Calculated properties

formula & space group & system & method & remark & computed smallest direct gap [eV] \\
\hline
AlAuCs$_{2}$H$_{6}$ & Cm & on the lattice of Cs2AuGaH6 & HSE & doubtful: it relaxed to a cell whose proportions differ from the given one's by over 8% & 5.023 \\
ordered AlAs$_{0.5}$Sb$_{0.5}$ & P$\bar{4}$m2 & - & PBE0 & - & 1.966 \\